With r2SCAN+rVV10, we obtain for initially bare Mo(110), after adsorbing 10.7 S per nm² (0.84 nm² cell) (remark: from a provisional projection) a mean ICOHP of the intact back bonds to Mo before the modification (surface Mo bonded to 2 S of the added atoms) of -2.27 eV and a mean ICOHP of the intact back bonds to Mo after the modification (surface Mo bonded to 2 S of the added atoms) of -2.09 eV.

With r2SCAN+rVV10, we obtain for monolayer MoS2, after adsorbing 11.5 Cl per nm² (1.40 nm² cell) (remark: a rebuilt layer, which a real surface needn't reach; from a provisional projection) a mean ICOHP of the intact back bonds to Mo before the modification (surface S bonded to 1 Cl of the added atoms) of -3.46 eV and a mean ICOHP of the intact back bonds to Mo after the modification (surface S bonded to 1 Cl of the added atoms) of -3.39 eV.